Calculated properties

Y on Al's site next to a vacancy of N in wurtzite AlN in P63mc (charge 0, spin 1/2, about Cs symmetry, nucleus: Y with 4 N at 2.16 to 2.85 Å, part of the defect and with the most spin) was studied in PBEsol on HSE06 geometries, where its Voronoi atomic spin population ρ equals 0.237 electrons.